Computed values

crystal  space group  case  functional  remark  result
molybdenum (Mo)  Im-3m  interstitial H paired with Ru substituting for Mo, 108-site supercell, 4.76 Å apart, sharing 1 host neighbour, H beside 4 Mo  DFT (r2SCAN)  -  nearest H–Mo separation 1.83 angstrom
polar orthorhombic ZrO<sub>2</sub> (No. 29) with 3.12% of the anions replaced by N and 1.56% of the O sites vacant to balance charge  -  (111) film at -2% biaxial strain, Zr32O61N2 cell, lowest unconstrained path found for polarization reversal in 32 formula units  DFT (PBEsol)  not checked against measurements  polarization switching barrier 23.0 meV per formula unit
periclase (magnesium oxide)  -  N–N complex (NO–NO), in its lowest form at each charge  DFT (r2SCAN)  the supercell may bias an open shell's anisotropy; not checked against measurements  (dE_f/dε_∥)_min over orientations, (001) biaxial strain, tension positive, q = +2, E<sub>F</sub> = E<sub>VBM</sub> -260 meV/%; largest (most positive) strain derivative of the formation energy among defect orientations, (001) biaxial tension, charge state +2, Fermi level at the valence band maximum -188 meV/%; strain sensitivity of the defect formation energy under [110] uniaxial tensile stress, signed minimum over orientations (q = +2, Fermi level at VBM) -230 meV/%; upper limit over orientations of the formation energy vs. tensile strain slope, uniaxial stress along [110], charge +2, Fermi energy at the valence band edge -16 meV/%
InAl<sub>3</sub>As<sub>4</sub>  P-43m  N dopant on an As site (NAs), an ordered alloy  r2SCAN with HSE06 band edges  a charge may not be stable; a further charge may be stable  highest stable charge state 0.00 e; lower limit of the stable charge states -2 e
Pd grain-boundary diffusion in fcc Rh along the Σ5 (310)[001] symmetric tilt boundary  -  -  DFT (PBEsol)  the same calculation in r2SCAN missed its lab check  energy of the segregated solute minus that at its most stable site in bulk Rh -0.36 eV
single Y atom adsorbed on Pt(100)  -  -  RPBE  the same calculation in r2SCAN+rVV10 missed its lab check on barriers  ΔE<sub>hop</sub>, easy direction 0.824 eV; E<sub>a</sub> for exchange with a surface atom 0.694 eV
α-cristobalite SiO<sub>2</sub> (101) with silanol number α<sub>OH</sub> = 4.9 nm⁻² (single silanols)  -  surface O atom (bonded to Si, and to La of the adsorbate; level with the adsorbate-free surface's top heavy atom) beside the adsorbed product of the step O-La(C5H5)2* + O3 → O-La(C5H5)(C5H5O3)* (earlier: LaCp3 binds at O-H and loses Cp as CpH), coverage 0.61 per nm²  r2SCAN ΔSCF on r2SCAN+rVV10 geometries  its lab check passed, but had no case like this; the product may have lower forms  O 1s core-level binding energy (CLBE, from the surface's pre-adsorption vacuum level, aligned to one measured peak) 535.68 eV; O 1s BE shift from the substrate signal -2.29 eV; initial-state part of BE(O 1s) − BE(substrate O 1s) -1.56 eV; O 1s XPS shift due to final-state effects, measured from the substrate's own peak -0.73 eV
hydroxylated hexagonal La2O3(0001), with 10.0 OH per nm²  -  adsorbed product of the step O-H* + Zr(NEtMe)4 → O-Zr(NEtMe)3* + HNEtMe, coverage 0.83 per nm²  r2SCAN on r2SCAN+rVV10 geometries  one of several forms of this termination; the surface is metastable, as it has a lower form; the product may have lower forms  adsorbate-induced vacuum level shift relative to the adsorbate-free surface 0.52 eV
encounter complex in the gas-phase protolytic reaction of Ta(NH<sub>2</sub>)I<sub>4</sub> with NH<sub>3</sub> yielding Ta(NH<sub>2</sub>)<sub>2</sub>I<sub>3</sub> and HI  -  singlet  ωB97X-D3(BJ)  -  entropy with respect to the infinitely separated reactants (298 K, 1 bar) -138.9 J/(mol K); Hirshfeld group charge Q of the atoms originating from the first reactant -0.22 e
monoclinic zirconium dioxide  P2<sub>1</sub>/c  C–Si complex (CO–SiZr), charge -1, spin 1/2, on the O site with 4 Zr at a mean 2.21 Å, about C1 symmetry, nucleus: Zr with 6 O at 2.04 to 2.30 Å and 1 C at 2.38 Å, 2.38 Å from the atom with the most spin  r2SCAN on HSE06 geometries  this charge is never the stable one; the isotropic part is numerically unsure by about 3 MHz; the isotropic part lacks core polarization; in a test radical the isotropic part was over 25% off the all-electron value  a<sub>iso</sub>(⁹¹Zr) -57.4 MHz
loss of one F atom from adsorbed SiF<sub>4</sub> to the Ir(100) surface, leaving SiF<sub>3</sub>* and F*  -  -  r2SCAN+rVV10//rev-vdW-DF2  the same calculation in rev-vdW-DF2 missed its lab check  barrier height from the adsorbed reactant to the transition state 0.77 eV; transition-state level on the energy profile, with the gas-phase reactant as zero 0.45 eV
gas-phase dissociative electron attachment e⁻ + Sn(Me-amd)2 → Sn(Me-amd) + Me-amd⁻  -  Me-amd: N,N'-dimethylacetamidinato  PBE0-D3(BJ)//ωB97X-D3(BJ)  not checked against measurements  thermochemical onset at 0 K 1.40 eV
Ti-O bond-breaking step in wet etching of TiO<sub>2</sub> (modeled by the Ti(OH)<sub>3</sub>-OTi(OH)<sub>3</sub> cluster) by liquid water  -  2 further explicit waters, in pure water, hydrolysis  LC-ωPBE-D3(BJ)/SMD//B3LYP-D4  this method missed its lab check; includes the metal's uptake of water; the metal may hold too few waters; forms with a further bridge, which can be much lower, were left out  relative Gibbs energy of the pre-reactive complex (25 °C, separated reactants as zero) 12.5 kJ mol⁻¹; free energy change from the separate reactants to the Ti-O bond-breaking transition state at 25 °C 49.4 kJ mol⁻¹; G(product complex) − G(separated reactants) at 25 °C 39.8 kJ mol⁻¹
amorphous InZnO_x (In/Zn = 5/1)  -  O atom (bonded to 4 In; 3.86 Å from the defect) at interstitial H (charge -1; as a hydroxyl; nearest metals Zn at 2.2 Å, In at 2.4 Å, In at 2.5 Å, In at 2.7 Å and In at 3.1 Å)  DFT (r2SCAN)  such values missed their lab check; a learned potential made the glass; the structure isn't a minimum in HSE06; it may ionize in a larger cell; metals trap two of the electrons, and in HSE06 such forms are almost never as stable as charge +1; includes a lasting rearrangement of the glass; the sign means little, as η is near 1  ¹⁷O quadrupolar coupling constant C_Q 1.47 MHz; quadrupole asymmetry parameter η 0.99
β-gallium(III) oxide  -  Fe–H complex (Fe<sub>Ga</sub>–H<sub>i</sub>), charge 0, spin 2, on the Ga site with 6 O at a mean 2.00 Å, about C1 symmetry, nucleus: O with 1 H at 0.99 Å, 2 Ga at 1.90 to 2.07 Å and 1 Fe at 2.30 Å, 2.3 Å from the atom with the most spin  hybrid DFT (HSE06)  -  principal component of A(¹⁷O) with the smallest absolute value -8.74 MHz; oxygen-17 hyperfine interaction tensor eigenvalue with the middle absolute value -8.95 MHz; ¹⁷O principal hyperfine coupling constant (largest in magnitude) -13.2 MHz; A<sub>iso</sub>^core(¹⁷O) 0.46 MHz
AlSb  F-43m  Ir on Al's site, with the pure elements as reservoirs  r2SCAN+rVV10 with HSE06 band edges  not checked against measurements  ΔH<sub>f</sub> (E<sub>F</sub> = E<sub>VBM</sub> + E<sub>g</sub>/2) 2.60 eV; defect charge state q (E<sub>F</sub> at midgap) 0.00 e
amorphous GaZnO_x (Ga/Zn = 1/2)  -  Ga atom (bonded to 4 O; 3.59 Å from the defect) at an O vacancy holding two H (charge 0; as two H on metals; the missing O was bonded to 4 Zn; nearest metals Zn at 1.6 Å, Zn at 1.8 Å, Zn at 2.3 Å, Zn at 2.6 Å and Zn at 3.4 Å)  LAK on r2SCAN geometries  such values missed their lab check; a learned potential made the glass; the sign means little, as η is near 1  nuclear quadrupole coupling constant C_Q of ⁷¹Ga 8.0 MHz
MgZn<sub>7</sub>Se<sub>8</sub>  F-43m  Au dopant on a Zn site (AuZn), an ordered alloy, on the 4b site with 4 Se neighbours at a mean 2.47 Å  r2SCAN with HSE06 band edges  a further charge may be stable; this method missed its lab check  highest stable charge state 0.00 e; lower limit of the stable charge states -1 e
amorphous InGaO_x (In/Ga = 1/1)  -  O atom (neighbours Ga at 1.79 Å (which has 4 O), Ga at 1.89 Å (3 O), Ga at 2.00 Å (5 O); 2.77 Å from the defect) at an O vacancy with one H 3.0 Å away (charge +1; as H on metal; the missing O was bonded to 2 In and 2 Ga; the metals nearest to the vacant site are In at 2.2 Å, Ga at 2.4 Å, Ga at 2.4 Å, In at 2.8 Å and Ga at 3.4 Å)  LAK ΔSCF on r2SCAN geometries  not checked against measurements; a learned potential made the glass; without the cell's charged background, about 0.2 eV higher per unit of positive charge  O 1s core-level binding energy shift relative to the O average in the defect-free film 0.50 eV
gas-phase dissociative ionization e⁻ + Mn(OH)(acac) → Mn(acac) + OH⁺ + 2 e⁻  -  acac: acetylacetonato  PBE0-D3(BJ)//ωB97X-D3(BJ)  not checked against measurements  thermochemical onset at 0 K 17.18 eV
amorphous In-Zn oxide (In:Zn = 1:5)  -  O atom (neighbours Zn at 1.94 Å (which has 4 O), Zn at 1.94 Å (4 O), In at 2.06 Å (5 O)), defect-free, quenched sample 6  HSE06 ΔSCF on r2SCAN geometries  not checked against measurements; a learned potential made the glass  O 1s core-level binding energy shift relative to the O average in the defect-free film -0.21 eV
c-boron nitride  -  C–C complex (CB–CB), charge -1, spin 1/2, about C1 symmetry, nucleus: B with 4 N at 1.53 to 1.56 Å, 2.5 Å from the atom with the most spin  r2SCAN on HSE06 geometries  this charge is never the stable one  Voronoi spin population of the atom 0.014 electrons
F-terminated Si(100)-(2×1) (one F per dimer atom)  -  Zr atom (in C9H17N2Zr; bonded to 2 N and 5 C, and to 2 F of the surface) of reacted ZrCp(NMe2)3 (split into C9H17FN2Zr (with F from the slab, on F) and C2H6N (on Si)), coverage 0.85 per nm²  HSE06 ΔSCF on r2SCAN+rVV10 geometries  its lab check passed, but had no case like this; its calibration, in a metal, may not carry over; other products may be lower; less sure for a transition metal in a compound  Zr 3d5/2 core-level binding energy (CLBE, from the surface's pre-adsorption vacuum level, aligned to one measured peak) 186.38 eV
monoclinic hafnia  P2<sub>1</sub>/c  Lu–Cu complex (Lu<sub>Hf</sub>–Cu<sub>i</sub>), charge -1, spin 1/2, about C1 symmetry, nucleus: Lu with 7 O at 2.20 to 2.31 Å and 1 Cu at 2.64 Å, part of the defect, 2.64 Å from the atom with the most spin  hybrid DFT (HSE06)  this charge is never the stable one  Voronoi spin population of the atom 0.001 electrons; d contribution to the site's PAW-sphere spin magnetisation 0.001 electrons